* monoclinic BaSi7N10 in Pc, no. 7, V(Si), site 2a at 0.42 0.03 0.34: r2SCAN with HSE06 band edges (remark: further charges may be stable) (3+/4+) transition level above the valence band 0.12 eV, (3+/4+) transition level below the conduction band 5.15 eV, (2+/3+) triple donor level above the valence band 0.57 eV, (2+/3+) triple donor level below the conduction band 4.71 eV, (+/2+) double donor level above the valence band 1.81 eV, (+/2+) double donor level below the conduction band 3.46 eV
* monoclinic YAl3N4 in Cm, no. 8, N(Al), site 2a at 0.75 0 0.41: r2SCAN with HSE06 band edges (remark: further charges may be stable) (3−/2−) triple acceptor level above the valence band 2.84 eV, (3−/2−) triple acceptor level below the conduction band 0.87 eV
* monoclinic AgZnGaS3 in Cm, no. 8, Zn(Ag): r2SCAN with HSE06 band edges (0/+) donor level above the valence band 1.90 eV, (0/+) donor level below the conduction band 0.03 eV
* 2H-molybdenum(IV) sulfide, W(i): HSE06 (2+/3+) triple donor level above the valence band 0.37 eV, (2+/3+) triple donor level below the conduction band 1.08 eV, (+/2+) double donor level above the valence band 0.79 eV, (+/2+) double donor level below the conduction band 0.66 eV
* Mg5SeS4 in I4/mmm, N on Se's site: r2SCAN with HSE06 band edges (remark: further charges may be stable) (−/0) acceptor level above the valence band 0.66 eV, (−/0) acceptor level below the conduction band 2.85 eV
* Ag2GeO3 in P212121, interstitial H: DD-RSH-CAM (0/+) donor level above the valence band 2.02 eV, (0/+) donor level below the conduction band 0.09 eV
* tetragonal Sr4SbAsO in I4mm, no. 107, Ho(Sr), site 4b at 0 0.5 0.16: HSE06 (remark: 4f levels left out) (0/+) donor level above the valence band 1.73 eV, (0/+) donor level below the conduction band 0.01 eV
* monoclinic ZrO2 in P21/c, Si on Zr's site next to Ta on Zr's site: HSE06 (+/2+) double donor level above the valence band 0.57 eV, (+/2+) double donor level below the conduction band 4.64 eV, (−/+) transition level above the valence band 4.69 eV, (−/+) transition level below the conduction band 0.52 eV
* rhombohedral CdIn4P4Se in R3m, no. 160, V(P), site 3a at 0 0 0.05: DD-RSH-CAM (remark: further charges may be stable) (+/3+) transition level above the valence band 0.40 eV, (+/3+) transition level below the conduction band 0.94 eV, (−/+) transition level above the valence band 1.27 eV, (−/+) transition level below the conduction band 0.07 eV
* triclinic lanthanum pyrosilicate (La2Si2O7) in P1, no. 1, V(O), site 1a at 0.64 0.04 0.01: r2SCAN with HSE06 band edges (remark: further charges may be stable) (0/2+) transition level above the valence band 3.52 eV, (0/2+) transition level below the conduction band 2.64 eV
* monoclinic Ag2ZnIn2S5 in Cm, no. 8, V(In), site 2a at 0.81 0 0.8: HSE06 (remark: further charges may be stable) (−/+) transition level above the valence band 0.43 eV, (−/+) transition level below the conduction band 0.81 eV, (3−/−) transition level above the valence band 0.85 eV, (3−/−) transition level below the conduction band 0.39 eV
* monoclinic yttrium cyanamide (Y2(CN2)3) in C2/m, no. 12, Mg(Y): r2SCAN with HSE06 band edges (remark: further charges may be stable) (−/0) acceptor level above the valence band 1.04 eV, (−/0) acceptor level below the conduction band 2.53 eV